Within r2SCAN+rVV10, the neutral point defect V<sub>O</sub> in MoOCl<sub>3</sub> in C2 (30-atom supercell) is found to have a net spin magnetic moment per cell of 8 Bohr magnetons and a largest local spin magnetic moment μ<sub>spin</sub> of 1.231 Bohr magnetons. Within PBEsol, the point defect P<sub>Ni</sub> in wolframite-type NiWO<sub>4</sub> (substituted fraction x = 1/4) (remark: not the ground state) is found to have a net spin magnetic moment per cell of 5 Bohr magnetons and a largest local spin magnetic moment μ<sub>spin</sub> of 1.425 Bohr magnetons.